First-principles data

r²SCAN molecular dynamics run on initially clean monoclinic HfO2(-111) with 5.3 S per nm² substituted for O, recoil ejection of HfS from the surface, kick along the outward normal to the group HfS as a whole with ligands that it shared with its neighbours, which has 3 Hf-O, 2 Hf-S and 1 S-Hf bonds to the surface and whose Hf lies 1.44 Å below the highest atom, 1.31 nm² cell at 0 K (remark: not checked against measurements) finished: estimated outward kinetic energy of the ejected HfS2 after a recoil of 20.07 eV = 1.02 eV, estimated outward kinetic energy of the ejected HfS2 after a recoil of 21.22 eV = 2.3 eV